Computed values

formula & system & theory & Mn dopant magnetic moment [Bohr magnetons] \\
\hline
Mn at the interface of a Σ7 (0001) twist bicrystal of hcp Ru & substituted for Ru, areal solute concentration 0.75 atoms/nm² & PBEsol & 2.53 \\